Calculated properties

r2SCAN+rVV10 predicts that C14H12F2N2O3 (No. 2) has a mean Bader basin volume (C) of 10.0 Å³, a mean Bader basin volume (H) of 5.2 Å³, a mean Bader basin volume (O) of 17.1 Å³, a mean Bader basin volume (N) of 13.0 Å³ and a mean Bader basin volume (F) of 15.2 Å³.

r2SCAN gives Pd3CuTe (No. 11) a volume of 15.9 Å³/atom.